Compound & Space group & Functional & Remark & Net moment [μB/atom] \\
\hline
monoclinic SnTlF3 & Cm & r²SCAN+rVV10 & - & 0.0 \\
Na2Li3Fe5O10 & P-1 & r²SCAN+U & the magnetic order is undecided & 1.1 \\
tetragonal PbK2I4 & I4/mmm & r²SCAN & - & 0.0 \\
Ca2ThMn4Si4 & Immm & r²SCAN & - & 0.0 \\
tetragonal Pt3PrSi & P4mm & GGA-PBE & 4f moments left out & 0.0 \\
ScRu2Be & Fm-3m & r²SCAN & - & 0.0 \\
tetragonal ordered K1.25Na0.75S & I-42m & HSEsol & - & 0.0 \\
rhombohedral TiMgN2 & R-3m & r²SCANh & - & 0.0 \\
tetragonal BeIr2LaSi & P4/nmm & GGA-PBE & - & 0.0 \\
MnGaAl & I4mm & r²SCAN & - & 1.0 \\
tetragonal PtRh4NiMg2B2 & P4/mbm & r²SCAN & - & 0.2 \\
Li2Ca & P6222 & r²SCAN & - & 0.0 \\
orthorhombic CrLaOSe2 & Pnma & r²SCAN & the magnetic order is undecided & 0.6 \\
monoclinic AlLi2NaH6 & C2/c & r²SCAN & - & 0.0 \\
orthorhombic Ti2SiO6 & Fdd2 & r²SCAN+U & - & 0.0 \\
hexagonal InIr3Np2 & P63/mmc & r²SCAN & - & 0.0 \\
orthorhombic Mn4NaAsSe3 & Pmm2 & r²SCAN & - & 0.0 \\
orthorhombic GaMgSbTe & Pmm2 & r²SCAN+rVV10 & - & 0.0 \\
trigonal Ag3SO4 & P-3 & r²SCAN+D4 & - & 0.0 \\
Sc4Mg2NiSi3 & Amm2 & r²SCAN & - & 0.0 \\
tetragonal MnYAs & P4/nmm & r²SCAN & - & 1.1 \\
Na2La3O(BO3)3 & Cm & r²SCAN & - & 0.0 \\
DyCoB2 & Pnma & GGA-PBE & 4f moments left out & 0.0 \\
monoclinic BVO & Cc & GGA-PBE & - & 0.0 \\
triclinic TiHg2NaF6 & P-1 & r²SCAN+U & - & 0.0 \\
orthorhombic iron oxyfluoride & Pmn21 & r²SCAN & - & 0.0 \\
PON & Ima2 & r²SCAN+rVV10 & - & 0.0 \\
tetragonal OsLiBr2F4 & I4/m & r²SCAN & - & 0.0 \\
monoclinic MnNiSb2O6 & P21/c & GGA-PBE & - & 0.0 \\
monoclinic CrRb2O3 & C2/c & HSE & - & 0.3 \\
tetragonal VTi2C3 & I4/mmm & GGA-PBE & - & 0.0 \\
triclinic W3Zn2Na2O12 & P1 & r²SCAN & - & 0.0 \\